Calculated properties

Task: estimate the DFT-PBE result for Ba2SrSc2S6 (#107) (remark: doubtful: it includes the strain energy of another functional's geometry).
Answer: energy of mixing from Ba3Sc2S6 and Sr3Sc2S6 in the Fmmm structure 10.55 meV/atom